According to r²SCAN, Fe6Zn2Ga (space group C2/m) has a formation energy from the elements of 0.02 eV/atom.

At the r²SCAN level, rhombohedral Hf₂Pt₃Au₃ (space group R32) shows a free-carrier plasma frequency of 3.63 eV, a root mean square (RMS) electron velocity on the Fermi surface of 4.54 ×10⁵ m/s, a ρλ of 19.2 ×10⁻¹⁶ Ω m², a smallest principal plasma frequency of 3.03 eV, a largest principal plasma frequency of 3.89 eV and an electrical resistivity times electron mean free path (ρ·λ) for transport along the best axis of 16.7 ×10⁻¹⁶ Ω m².

According to r2SCAN+U shifted to the HSE06 gap, monoclinic MnNbVO₆ (space group Cm) has a refractive index n (λ → ∞) of 2.30, an electronic dielectric constant of 5.29, a real refractive index (589 nm) of 2.46, a double refraction at long wavelengths of 0.236, a double refraction for 589 nm light of 0.321 and an optical absorption edge at 1 μm⁻¹ (direct transitions only) of 2.50 eV.

According to r²SCAN, orthorhombic ScHfPt₂ (space group Cmcm) has an unscreened Drude plasma energy of 4.11 eV, a minimum unscreened ħω_p over polarizations of 2.13 eV, a lowest plasmon frequency of 13.20 eV, a −ε′/ε″ (633 nm) of 0.41, a solar absorptance αs (opaque) of 42 % and a VLT (10 nm film) of 33 %.

At the r²SCAN level, Sc5In4 (space group P63/mcm) shows a 3d orbital population per Sc atom (occupied states) of 1.8, a normalized first moment of the occupied Sc 3d projected density of states about EF of -1.37 eV, a 5s orbital population per In atom (occupied states) of 1.2, a normalized first moment of the occupied In 5s projected density of states about EF of -5.72 eV, a 5p orbital population per In atom (occupied states) of 2.5 and a normalized first moment of the occupied In 5p projected density of states about EF of -2.14 eV.

According to r2SCAN+U, LiSrPuBr6 (space group P-31c) has a magnetic polarization J of 0.19 T.

At the r²SCAN level, orthorhombic Pt₂Zn (space group Pnma) shows a CIELAB lightness L* of 85, an a* (CIELAB colour) of -1, a CIELAB b* of 5 and a CIE 1976 a,b chroma of 5.

At the r2SCAN+rVV10 level, monoclinic Zn₂PaI₈ (space group C2/m) shows a minimum Zn–I interatomic distance of 2.61 Å and a minimum Pa–I interatomic distance of 2.94 Å.